First-principles data

La5SSe4 (I4/mmm), (110) surface, 12.0-Å-thick slab by mBEEF => N(E) within ~0.2 eV of E_F 0.626 states/eV per atom
CrV, thin (010)-oriented layer, approx. thickness: 10 Å, orientation: {110} (parent cubic basis), substitution: W for outermost Cr by PBEsol => N(E) within ~0.2 eV of E_F 0.795 states/eV per atom
MoRhZr6 (I4/mmm) by HSE06 => N(E) within ~0.2 eV of E_F 0.845 states/eV per atom
Mg3Y3Rh2Zn (P-62m), (10-10) surface, 12.8 Å film by WC (remark: doubtful) => N(E) within ~0.2 eV of E_F 0.760 states/eV per atom
TiW2 (I4/mmm) by rev-vdW-DF2 => N(E) within ~0.2 eV of E_F 0.966 states/eV per atom, mean magnitude of the group velocity on the Fermi surface 4.322 10⁵ m/s
AgSn2Bi (Cmcm), (001) surface, 4.3 Å film by HSE06 => N(E) within ~0.2 eV of E_F 0.328 states/eV per atom
AlB2-type B2Ta, (10-11) surface, 4.1-Å-thick slab by PBEsol => N(E) within ~0.2 eV of E_F 0.240 states/eV per atom
Rh3Sc (Pm-3m), (311) surface, 5.8-Å-thick slab by LDA => N(E) within ~0.2 eV of E_F 1.235 states/eV per atom
Ag3Au2Y3 (P-62m), (10-10) surface, 6.4-Å-thick slab by HSE06 => N(E) within ~0.2 eV of E_F 0.534 states/eV per atom
Ru5V3 (Pbam), (100) surface, 13.0-Å-thick slab by vdW-DF-C09 => N(E) within ~0.2 eV of E_F 0.708 states/eV per atom
Cr4Mo (I4/m), (100) surface, 9.7-Å-thick slab by LDA => N(E) within ~0.2 eV of E_F 0.945 states/eV per atom
Pd2ScTi (P4/mmm), (110) surface, 4.5-Å-thick slab by HSE06 (remark: doubtful) => N(E) within ~0.2 eV of E_F 0.861 states/eV per atom
Ge2InPd7 (I4/mmm), (100) surface, 8.0-Å-thick slab by mBEEF (remark: doubtful) => N(E) within ~0.2 eV of E_F 0.309 states/eV per atom
PdTe4Y5 (I4/m), (100) surface, 9.5-Å-thick slab by PBEsol (remark: doubtful) => N(E) within ~0.2 eV of E_F 0.757 states/eV per atom
TaTi3 (Imm2), (100) surface, 8.4-Å-thick slab by rev-vdW-DF2 => N(E) within ~0.2 eV of E_F 1.555 states/eV per atom
BaLa3 (R-3m) by HISS+SOC => N(E) within ~0.2 eV of E_F 1.335 states/eV per atom, mean magnitude of the group velocity on the Fermi surface 2.827 10⁵ m/s